Computed values

1. ordered Al₀.₂₅In₀.₇₅P [P4̄3m, cubic], neutral vacant phosphorus site (Va_P), vs. pure elements, 32 atoms/cell: DFT (PBEsol) defect formation energy 2.9 eV
2. ordered Cd₀.₅Zn₀.₅Se [R3m, rhombohedral], (112̄0) surface, 10.3 Å slab: PET-OMAD-S (machine-learned potential) E_surf 0.3 J m⁻²
3. Ge2Si [P3m1], neutral Si-on-Ge antisite (site 8 of 8), 36-atom cell, Si-rich: DFT (PBEsol) (remark: doubtful: it includes the strain energy of another functional's geometry) defect formation energy 0.0 eV
4. BiAs3Sb4Se6Te6 [Pm]: PBE+D3(BJ) formation energy -0.2 eV atom⁻¹
5. MgCdHgTe3 [Imm2]: DFT (r2SCAN) reciprocal of the direction-averaged inverse hole effective mass 0.223 m_e
6. ordered MoS₀.₅Se₀.₅Te [P3m1, trigonal], phosphorus-on-sulfur substitution (P_S), 1 out of 4: DFT (r2SCAN) (remark: doubtful: it includes the strain energy of another functional's geometry) substitution energy E_sub 1.3 eV
7. CuI (copper iodide) [P3m1, trigonal], two-dimensional structure, 1L nanosheet: DFT (LDA) conduction-band effective mass 0.32 m_e
8. LaIn3 [Pm-3m], (111) surface, 13.9 Å film: DFT (PBE) ⟨d_NN⟩ 3.313 Å, film thickness t from the outermost nuclear positions 11.13 Å, min. internuclear distance 3.213 Å
9. intermetallic PdNi₂ [P3̄m1, trigonal], (112̄0) surface, 3.9 Å slab: DFT (PBEsol) (remark: doubtful) D(E) averaged from about 0.2 eV below to about 0.2 eV above E_F 1.787 states/eV per atom
10. ordered Pt₅InAs₀.₅P₀.₅ [Pmmm, orthorhombic], neutral arsenic-on-indium antisite (As_In), vs. pure elements, 28 atoms/cell: DFT (LDA) defect formation energy 1.9 eV
11. InGaN2, (11-20) film, about 8 Å thick (on the ordered crystal's own axes), with As for the outermost In: PBE0@PBE calculated E_g^dir 2.753 eV
12. In₅GaTe₃Se₃ [Cm, monoclinic], two-dimensional structure, 1L nanosheet: PBEsol+D3 ionization energy 5.6 eV
13. ordered InAl₀.₅Ga₀.₅O₃ [Cm, monoclinic]: MACE-MPA-0+D3(BJ) (machine-learned potential) volume 12 Å³ per atom
14. ordered Ge₁.₅Si₁.₅N₄ [C2, monoclinic], neutral vacant nitrogen site (Va_N) (site 4 of 4), 28-atom supercell: DFT (PBE) average displacement of first-nearest-neighbor atoms away from the defect site -0.084 Å, maximum host-atom displacement 0.258 Å
15. ordered Sn₀.₅Si₀.₅O₂ [P4̄2₁m, tetragonal], (100) surface, 9.1 Å slab: HSE06@PBE calculated E_g 3.6 eV
16. AlOCl [Pmmn, orthorhombic], two-dimensional structure, 2 ML: rev-vdW-DF2 cleavage energy E_cl 0.2 J m⁻²